Simulation summary

anatase TiO2:Y,Ta (1 Y and 1 Ta at Ti sites, 8-formula-unit cell), space group P1, fully optimized lattice, most stable atomic arrangement found, axes referred to ideal anatase with a ≤ b
functional: DFT-LDA
remark: not checked against measurements
a: 3.756 Å
unit cell parameter b: 3.802 Å
cell parameter along the c axis: 10.028 Å
formula-unit volume: 35.80 Å^3
max. cell-angle deviation from 90°: 0.7 degrees

gas-phase electron-impact dissociative ionization AuH + e⁻ → Au⁺ + H + 2e⁻
functional: PBE0-D3(BJ)//ωB97X-D3(BJ)
remark: not checked against measurements
thermochemical threshold at 0 K: 12.22 eV

clean W(110) surface, HfCl4 adsorbed on a full inhibitor layer of trimethoxy(propyl)silane (bound by Si(nPr)(OMe)3 → SiC5H13O2* + CH2O* + ½ H2; 2.0 per nm²), less one molecule per cell,, 1.48 nm² supercell, gas pressure 10 Pa
functional: transition-state theory on rev-vdW-DF2//r2SCAN+rVV10
remark: not checked against measurements; the reference layer relaxed to a lower form; with estimated vibrations
base-10 logarithm of the equilibrium fractional coverage of the intact adsorbate at 250 °C, without reactions: 0.0

Ni(cyclo[CCHCHCHCH])Cp adsorbed on Ni/Si-terminated NiSi(111)
functional: rev-vdW-DF2
nearest-neighbour Ni_ads–Si_surf distance: 2.23 Å
nearest-neighbour C_ads–Si_surf distance: 1.96 Å
maximum C–C bond distance in the adsorbate: 1.52 Å
longest Ni-C bond length in the adsorbate: 2.24 Å

dried amorphous SiO2 surface with strained, exposed Si and a free OH density of 1.4 nm⁻², O atom (bonded to C and Si, and to Si of the surface) of intact adsorbed SiMe3(OMe), at a coverage of 0.69/nm²
functional: r2SCAN on r2SCAN+rVV10 geometries
remark: one small patch, and a learned potential made the glass; the surface is metastable, as it has a lower form
net Bader charge of the oxygen atom in the ground state: -1.44 e
Bader charge of O with the core hole (hole charge included): -0.85 e
screening electrons gained by the adsorbate with the core hole (Bader count, which overstates charge transfer): 0.13

isobutane adsorbed on hydroxylated α-Al2O3(0001), with 15.3 bridging OH per nm², coverage 0.73 per nm², intact
functional: r2SCAN+rVV10
deformation energy of the surface: 0.00 eV
energy cost of distorting the adsorbate from its free geometry to its adsorbed geometry: 0.01 eV
interaction energy of the strained adsorbate and surface in the distortion/interaction analysis: -0.38 eV
nonlocal dispersion contribution to the adsorption energy: -0.26 eV

hexagonal LuPtSn (space group P-62m, #189), r²SCAN geometry
functional: r2SCAN + Boltzmann transport with a constant relaxation time
remark: this method missed its lab check on Hall coefficients for a constant mean free path; so anisotropic that a polycrystal's value can lie far from the mean
normal Hall coefficient at 295 K (low field along a, negative for n-type conduction): 4.14 ×10⁻¹⁰ m³/C
normal Hall coefficient at 295 K in a weak magnetic field parallel to c (negative for n-type conduction): 36.8 ×10⁻¹⁰ m³/C
orientationally averaged weak-field ordinary Hall coefficient at 295 K: 15.0 ×10⁻¹⁰ m³/C

CsCl-type RuAl(110) / about 10 Å of melt-quenched W2C / CsCl-type RuAl(110) junction, mean value from 3 small supercells, layers from the bottom up, close-packed rows in parallel
functional: r²SCAN
remark: this method missed its lab check; a learned potential made the glass; it has moments that may be an artifact
unrelaxed work of separation at the weakest rigid cut: 4.55 J/m^2
W_sep (relaxed) at the weakest rigid cut: 4.39 J/m^2